Simulation summary

crystal	symmetry	case	theory	remark	surface energy [J/m2]
Rh5Pt2	I4/mmm	(100) surface, 6.7 Å film	BEEF-vdW	doubtful: it includes the strain energy of another functional's geometry	2.19
(110) tetragonal Y3Pt2Ni surface	P4/mmm, tetragonal	12.1 Å thick	HSE06 hybrid DFT	doubtful: it includes the strain energy of another functional's geometry	1.05